DFT results

r2SCAN and r2SCAN+rVV10 predicts that HfTe₅ (space group Cm, No. 8) has a static dielectric constant of 80.2.
r2SCAN and r2SCAN+rVV10 predicts that ottemannite Sn₂S₃ has a static dielectric constant of 19.0.
r2SCAN and r2SCAN+rVV10 predicts that RbAuBr4 (space group P21/c) has a static dielectric constant of 6.4.
r2SCAN and r2SCAN+rVV10 predicts that BaLaCuSe3 (space group Cmcm) has a static dielectric constant of 13.9.
r2SCAN+U and HSE06 gives Sr₃CoIrO₆ (space group C2/c, No. 15) a static dielectric constant of 12.5.
DFT-r2SCAN gives Ba3Pb2(BO3)3Cl (space group C2221) a static dielectric constant of 14.7.
DFT-r2SCAN predicts that LaYCu2O4 (space group P-3m1) has a static dielectric constant of 11.7.
r2SCAN and r2SCAN+rVV10 predicts that ordered W₀.₇₅Mo₀.₂₅TeSe (space group P3m1, No. 156) has a static dielectric constant of 14.3.